Calculated properties

crystal	symmetry	system	method	remark	wavenumber of the lowest-lying optical phonon at the Brillouin zone centre (negative if imaginary) [cm-1]
InSn	Cmme	pressurized to 1 GPa	MACE-MPA-0 (machine-learned potential)	doubtful: it relaxed to a cell whose proportions differ from the given one's by over 8%	31.01